{"formula": "Zr3Nb2Ir3", "sg": "P6_3/mcm", "case": "193Ir Mössbauer resonance", "xc": "r2SCAN", "Mössbauer quadrupole splitting of iridium [mm/s]": -0.53, "principal EFG component V_zz at the Ir site [×10²¹ V/m²]": -3.04, "EFG asymmetry (Ir)": 0.88}
{"formula": "La2Au", "sg": "C2/m", "case": "197Au Mössbauer spectrum", "xc": "r2SCAN", "Mössbauer quadrupole splitting of gold [mm/s]": 2.41, "principal EFG component V_zz at the Au site [×10²¹ V/m²]": 22.1, "EFG asymmetry (Au)": 0.43}
{"formula": "Cs3AuHF", "sg": "P21/m", "case": "197Au Mössbauer spectrum", "xc": "r2SCAN+rVV10", "Mössbauer quadrupole splitting of gold [mm/s]": 0.13, "principal EFG component V_zz at the Au site [×10²¹ V/m²]": 1.23, "EFG asymmetry (Au)": 0.23}
{"formula": "Sr12Au6N", "sg": "R-3", "case": "197Au Mössbauer resonance", "xc": "r2SCAN", "Mössbauer quadrupole splitting of gold [mm/s]": 1.64, "principal EFG component V_zz at the Au site [×10²¹ V/m²]": 14.0, "EFG asymmetry (Au)": 0.80}
{"formula": "Mg5Rh4Ir", "sg": "P4/mmm", "case": "193Ir Mössbauer resonance", "xc": "r2SCAN", "Mössbauer quadrupole splitting of iridium [mm/s]": 0.12, "principal EFG component V_zz at the Ir site [×10²¹ V/m²]": 0.76, "EFG asymmetry (Ir)": 0.00}
{"formula": "BaLaAuTeSe2", "sg": "Cmcm", "case": "197Au Mössbauer resonance", "xc": "r2SCAN+rVV10", "Mössbauer quadrupole splitting of gold [mm/s]": 0.65, "principal EFG component V_zz at the Au site [×10²¹ V/m²]": 5.61, "EFG asymmetry (Au)": 0.77}
{"formula": "VIrGe", "sg": "P-6m2", "case": "193Ir Mössbauer spectrum", "xc": "r2SCAN", "Mössbauer quadrupole splitting of iridium [mm/s]": 1.40, "principal EFG component V_zz at the Ir site [×10²¹ V/m²]": 9.09, "EFG asymmetry (Ir)": 0.00}
{"formula": "HfIr", "sg": "P2_1/m", "case": "193Ir Mössbauer resonance", "xc": "r2SCAN", "Mössbauer quadrupole splitting of iridium [mm/s]": 1.20, "principal EFG component V_zz at the Ir site [×10²¹ V/m²]": 7.29, "EFG asymmetry (Ir)": 0.64}
{"formula": "CuAuGa", "sg": "I4mm", "case": "197Au Mössbauer resonance", "xc": "r2SCAN", "Mössbauer quadrupole splitting of gold [mm/s]": -2.13, "principal EFG component V_zz at the Au site [×10²¹ V/m²]": -20.1, "EFG asymmetry (Au)": 0.00}
{"formula": "MnPt2Au", "sg": "I4/mmm", "case": "197Au Mössbauer resonance", "xc": "r2SCAN", "Mössbauer quadrupole splitting of gold [mm/s]": -1.22, "principal EFG component V_zz at the Au site [×10²¹ V/m²]": -11.5, "EFG asymmetry (Au)": 0.00}
{"formula": "LaPd8Au4", "sg": "I4/mmm", "case": "197Au Mössbauer spectrum", "xc": "r2SCAN", "Mössbauer quadrupole splitting of gold [mm/s]": 1.39, "principal EFG component V_zz at the Au site [×10²¹ V/m²]": 12.1, "EFG asymmetry (Au)": 0.71}
{"formula": "Pr2AuP2O", "sg": "C2/m", "case": "197Au Mössbauer spectrum", "xc": "r2SCAN", "Mössbauer quadrupole splitting of gold [mm/s]": 5.96, "principal EFG component V_zz at the Au site [×10²¹ V/m²]": 55.2, "EFG asymmetry (Au)": 0.33}
{"formula": "CrFeIr2", "sg": "P4/mmm", "case": "193Ir Mössbauer resonance", "xc": "r2SCAN", "Mössbauer quadrupole splitting of iridium [mm/s]": 1.54, "principal EFG component V_zz at the Ir site [×10²¹ V/m²]": 9.98, "EFG asymmetry (Ir)": 0.00}
{"formula": "Zr3Ir2PdZnAl2", "sg": "Amm2", "case": "193Ir Mössbauer resonance", "xc": "r2SCAN", "Mössbauer quadrupole splitting of iridium [mm/s]": 6.51, "principal EFG component V_zz at the Ir site [×10²¹ V/m²]": 42.1, "EFG asymmetry (Ir)": 0.14}
{"formula": "InGaIrO6", "sg": "P-31c", "case": "193Ir Mössbauer resonance", "xc": "r2SCAN", "Mössbauer quadrupole splitting of iridium [mm/s]": 0.71, "principal EFG component V_zz at the Ir site [×10²¹ V/m²]": 4.60, "EFG asymmetry (Ir)": 0.12}
{"formula": "Ag3AuS2", "sg": "I4132", "case": "197Au Mössbauer spectrum", "xc": "r2SCAN", "Mössbauer quadrupole splitting of gold [mm/s]": -4.88, "principal EFG component V_zz at the Au site [×10²¹ V/m²]": -46.0, "EFG asymmetry (Au)": 0.00}